Calculated properties

At the r2SCAN + one-dimensional multiphonon theory with HSE06 coupling level, a C–vacancy defect pair (C_O–v_O) in beta-gallium oxide [C2/m] (on the O site with 4 Ga neighbours at a mean 2.01 Å and the O site with 3 Ga neighbours at a mean 1.87 Å, net spin 0 μB at charge +2 and 1 μB at charge +1, in a metastable form at charge +1) (remark: one charge is never the lowest (negative U); one vibration describes it poorly; from an extrapolated curve; other routes probably dominate; such values missed their lab check badly, and real capture can be far faster) shows a direct non-radiative multiphonon capture cross-section for electrons at 300 K, defect initially in charge state +2 of 1.6e-19 cm².
According to r2SCAN + one-dimensional multiphonon theory with HSE06 coupling, Ni replacing Zn in wurtzite zinc oxide [P63mc] (net spin 3 μB at charge +1 and 2 μB at charge 0) (remark: the carrier changes its orbital on the way; such values missed their lab check badly, and real capture can be far faster) has a σ_p(T = 300 K) for direct multiphonon capture of a hole at a defect of charge 0 of 5.2e-15 cm².
At the HISS + one-dimensional multiphonon theory with HSE06 coupling level, Sn on Ga's site next to a vacancy of Ga in InGaZnO4 [P2/m] (with its cations ordered, net spin 1 μB at charge -1 and 0 μB at charge -2) (remark: one charge is never the lowest (negative U); from an extrapolated curve; near or past the s-wave limit, so it only shows fast capture; such values missed their lab check badly, and real capture can be far faster) shows a σ_p(T = 300 K) for direct multiphonon capture of a hole at a defect of charge -2 of 9.8e-15 cm².
At the HISS + one-dimensional multiphonon theory with HSE06 coupling level, a N–H defect pair (N_O–H_i) in bixbyite indium oxide (net spin 1 μB at charge +1 and 0 μB at charge 0, in a metastable form at charge 0) (remark: one charge is never the lowest (negative U); the host also self-traps holes; such values missed their lab check badly, and real capture can be far faster) shows a σ_p(T = 300 K) for direct multiphonon capture of a hole at a defect of charge 0 of 7e-19 cm².
At the r2SCAN + one-dimensional multiphonon theory with HSE06 coupling level, a F–Ti defect pair (F_O–Ti_Hf) in monoclinic hafnium oxide (on the O site with 3 Hf neighbours at a mean 2.08 Å, net spin 0 μB at charge +1 and 1 μB at charge 0, in a metastable form at charge 0) (remark: from an extrapolated curve; other routes probably dominate; depends on where the coupling is taken; such values missed their lab check badly, and real capture can be far faster) shows a direct non-radiative multiphonon capture cross-section for electrons at 300 K, defect initially in charge state +1 of 1.7e-14 cm².
According to HSE06 + one-dimensional multiphonon theory, an As–H defect pair (As_Si–H_i) in 4H-silicon carbide (on the hexagonal site of Si, net spin 0 μB at charge +2 and 1 μB at charge +1, in a metastable form at charge +1) (remark: one charge is never the lowest (negative U); the pair isn't bound at some charges; one vibration describes it poorly; such values missed their lab check badly, and real capture can be far faster) has a σ_p(T = 300 K) for direct multiphonon capture of a hole at a defect of charge +1 of 2.5e-18 cm², a σ_p(T = 150 K) for direct multiphonon capture of a hole at a defect of charge +1 of 3.6e-19 cm², a σ_p(T = 450 K) for direct multiphonon capture of a hole at a defect of charge +1 of 7.2e-18 cm², a direct multiphonon hole capture coefficient at 300 K for the defect in charge state +1 of 2.3e-11 cm³/s and an activation energy of the hole capture cross section near 300 K for charge state +1 of 0.07 eV.
According to r2SCAN + one-dimensional multiphonon theory with HSE06 coupling, Tc on Zr's site in monoclinic ZrO2 [P21/c] (net spin 2 μB at charge -1 and 1 μB at charge -2) (remark: the spin is unsure; such values missed their lab check badly, and real capture can be far faster) has a direct non-radiative multiphonon capture cross-section for electrons at 300 K, defect initially in charge state -1 of 3.5e-18 cm².
According to HSE06 + one-dimensional multiphonon theory, an As–Pt defect pair (As_Si–Pt_Si) in c-silicon (net spin 0 μB at charge +1 and 1 μB at charge 0) (remark: from an extrapolated curve; other routes probably dominate; such values missed their lab check badly, and real capture can be far faster) has a direct non-radiative multiphonon capture cross-section for electrons at 300 K, defect initially in charge state +1 of 1.7e-19 cm², a direct non-radiative multiphonon capture cross-section for electrons at 150 K, defect initially in charge state +1 of 2.8e-21 cm², a direct non-radiative multiphonon capture cross-section for electrons at 450 K, defect initially in charge state +1 of 2e-18 cm², a C_n (300 K, direct multiphonon capture, defect charge q = +1 before capture) of 3.6e-12 cm³/s, an E_a of the electron capture cross section around 300 K, defect initially in charge state +1 of 0.16 eV and a σ_p(T = 300 K) for direct multiphonon capture of a hole at a defect of charge 0 of 5.5e-20 cm².
At the DD-r2SCAN + one-dimensional multiphonon theory with HSE06 coupling level, Au replacing Hf in HZO (HfZrO4) [Pc] (net spin 0 μB at charge -3 and 1 μB at charge -4) (remark: it has rearranged away from the named sites; one charge is never the lowest (negative U); from an extrapolated curve; the repulsion is overstated; such values missed their lab check badly, and real capture can be far faster) shows a direct non-radiative multiphonon capture cross-section for electrons at 300 K, defect initially in charge state -3 of 1.8e-21 cm².
According to DD-r2SCAN + one-dimensional multiphonon theory with HSE06 coupling, Co replacing Al in wurtzite aluminum nitride (net spin 5 μB at charge +1 and 4 μB at charge 0) (remark: other routes probably dominate; such values missed their lab check badly, and real capture can be far faster) has a σ_p(T = 300 K) for direct multiphonon capture of a hole at a defect of charge 0 of 8.7e-19 cm².
According to DD-r2SCAN + one-dimensional multiphonon theory with HSE06 coupling, Fe on Ga's site next to interstitial F in wurtzite GaN [P63mc] (net spin 3 μB at charge +1 and 4 μB at charge 0, in a metastable form at charge 0) (remark: the same atoms are lower as another defect; may be a broken-symmetry spin state; the pair isn't bound at some charges; from an extrapolated curve; such values missed their lab check badly, and real capture can be far faster) has a σ_p(T = 300 K) for direct multiphonon capture of a hole at a defect of charge 0 of 1.8e-14 cm².
According to HSE06 + one-dimensional multiphonon theory, interstitial Ta in sapphire (alumina) (net spin 0 μB at charge +3 and 1 μB at charge +2, in a metastable form at charge +2) (remark: one charge is never the lowest (negative U); it has rearranged away from the named sites; from an extrapolated curve; other routes probably dominate; such values missed their lab check badly, and real capture can be far faster) has a direct non-radiative multiphonon capture cross-section for electrons at 300 K, defect initially in charge state +3 of 1.8e-17 cm², a direct non-radiative multiphonon capture cross-section for electrons at 150 K, defect initially in charge state +3 of 1.8e-17 cm², a direct non-radiative multiphonon capture cross-section for electrons at 450 K, defect initially in charge state +3 of 3.5e-17 cm², a C_n (300 K, direct multiphonon capture, defect charge q = +3 before capture) of 3.5e-10 cm³/s and an E_a of the electron capture cross section around 300 K, defect initially in charge state +3 of 0.03 eV.
At the HISS + one-dimensional multiphonon theory with HSE06 coupling level, Sb replacing La in hexagonal lanthanum oxide [P-3m1] (net spin 1 μB at charge +1 and 0 μB at charge 0) (remark: one charge is never the lowest (negative U); the host also self-traps holes; depends on where the coupling is taken; such values missed their lab check badly, and real capture can be far faster) shows a σ_p(T = 300 K) for direct multiphonon capture of a hole at a defect of charge 0 of 1.2e-17 cm².
According to HISS + one-dimensional multiphonon theory with HSE06 coupling, Co replacing Ti in tetragonal strontium titanate [I4/mcm] (net spin 1 μB at charge 0 and 2 μB at charge -1, in a metastable form at charge -1) (remark: the spin is unsure; a lower electronic state was found; depends on the cell's size; may include a distortion of the host itself; other routes probably dominate; such values missed their lab check badly, and real capture can be far faster) has a σ_p(T = 300 K) for direct multiphonon capture of a hole at a defect of charge -1 of 3e-15 cm².
At the HISS + one-dimensional multiphonon theory with HSE06 coupling level, Cr replacing Ti in rutile titanium dioxide (net spin 2 μB at charge 0 and 3 μB at charge -1) (remark: depends on the cell's size; the host also self-traps holes; near or past the s-wave limit, so it only shows fast capture; such values missed their lab check badly, and real capture can be far faster) shows a σ_p(T = 300 K) for direct multiphonon capture of a hole at a defect of charge -1 of 1.8e-14 cm².
At the HISS + one-dimensional multiphonon theory with HSE06 coupling level, vanadium (V, which isn't a vacancy) on Mg's site in MgO [Fm-3m] (net spin 2 μB at charge +1 and 3 μB at charge 0) (remark: other routes probably dominate; such values missed their lab check badly, and real capture can be far faster) shows a direct non-radiative multiphonon capture cross-section for electrons at 300 K, defect initially in charge state +1 of 4.7e-23 cm².